Calculated properties

Crystal	Space group	System	Theory	Remark	WF [eV]
Ca3FeN3	Cmcm	(110) surface, 12.8 Å film	DFT-PBEsol	-	2.57
Pd5Au	C2/m, monoclinic	(100)-oriented surface, 11.3 Å thick layer	HSE12	-	5.38
TiAlN2	R-3m, rhombohedral	(11-20)-oriented surface, 8.7 Å thick layer	DFT-PBEsol	-	3.91
ScTi2N3	Immm, orthorhombic	(010)-oriented surface, 8.6 Å thick layer	DFT (LDA)	-	3.04
TiMnRh2	P4/mmm, tetragonal	(110)-oriented surface, 6.5 Å thick layer	PBEsol+SOC	-	4.63
Hf6InN	R-3	(11-20) surface, 4.2 Å film	r2SCAN+SOC	-	3.64
YNi2CuGa4	R-3m, rhombohedral	(10-10)-oriented surface, 4.7 Å thick layer	N12	doubtful: the cells may differ in a second way, such as a distortion that only some of them made, so their differences needn't come from the stated change	3.45
Co2ZnSi	-	(110)-oriented film, film thickness ~11 Å, plane indexed on the ordered lattice, Ni replacing the outermost Co atoms	HSEsol	doubtful	4.71
CaSc2In3	P4/mmm	(110) surface, 10.1 Å film	hybrid DFT (HSE06)	-	3.63
ScTiCu4Al2	I4_1/amd, tetragonal	(110)-oriented surface, 8.6 Å thick layer	hybrid DFT (HSE06)	-	4.22
NbRh2Al3	-	(110) film, about 8 Å thick (on the ordered crystal's own axes), with Ag for the outermost Al	BEEF-vdW	-	4.83
Sc3Ir2Co	Cmmm, orthorhombic	(010)-oriented surface, 20.1 Å thick layer	DFT-PBEsol	-	4.07
Co4Ni	C2/m, monoclinic	(100)-oriented surface, 10.6 Å thick layer	vdW-DF2	-	4.49
Hf5Ru4Co	P4/mmm, tetragonal	(101)-oriented surface, 9.4 Å thick layer	r2SCAN+rVV10	-	3.71
Au2Ag3Cu2	Cmmm, orthorhombic	(110)-oriented surface, 12.0 Å thick layer	SOGGA	-	4.48
SrPd4Bi2	-	(001)-oriented film, film thickness ~11 Å, plane indexed on the ordered lattice, Sb replacing the outermost Bi atoms	DFT-PBEsol	-	3.98
UPt2Sn	P6_3/mmc, hexagonal	(11-20)-oriented surface, 10.3 Å thick layer	DFT-PBEsol	-	3.93
CaYAuGe	F-43m, cubic	(110)-oriented surface, 7.5 Å thick layer	r2SCAN+SOC	-	3.46
Y3Sc2	C2/c	(001) surface, 4.1 Å film	HISS	-	3.02
Mg2La8In	C2/m, monoclinic	(001)-oriented surface, 7.6 Å thick layer	DFT-PBEsol	-	3.02
NiAu2Zn	P4mm	(110) surface, 8.1 Å film	r2SCAN+rVV10	-	4.94
Fe3Ni	R-3m, rhombohedral	(0001)-oriented surface, 4.0 Å thick layer	DFT (r2SCAN)	-	3.80
BaMg3Ga2	C2/m, monoclinic	(100)-oriented surface, 7.7 Å thick layer	DFT-PBEsol	-	3.27
Pb5STe4	C2/m, monoclinic	(010)-oriented surface, 6.7 Å thick layer	DFT-PBEsol	-	4.40
Cr6Rh5Pt	Immm, orthorhombic	(001)-oriented surface, 11.2 Å thick layer	DFT-PBEsol	doubtful	4.77
La6GeTe5	C2/m, monoclinic	(010)-oriented surface, 6.7 Å thick layer	DFT (r2SCAN)	-	2.78
PtPd4	I4/m	(110) surface, 8.7 Å film	DFT-PBEsol	-	4.95
Zr3PtPd2Al3	P-62m, hexagonal	(10-10)-oriented surface, 6.0 Å thick layer	hybrid DFT (HSE06)	-	3.44
ScZrCu4Ga2	P-6m2, hexagonal	(11-20)-oriented surface, 4.2 Å thick layer	DFT-PBEsol	-	4.26
Au4InSnSb2	I4/mmm, tetragonal	(100)-oriented surface, 8.5 Å thick layer	DFT-PBEsol	-	4.44
Mg3AgCu2	P4/mmm, tetragonal	(110)-oriented surface, 8.8 Å thick layer	r2SCAN+SOC	-	3.84
CrRh2Te4	C2/m, monoclinic	(110)-oriented surface, 11.3 Å thick layer	hybrid DFT (HSE06)	doubtful	4.99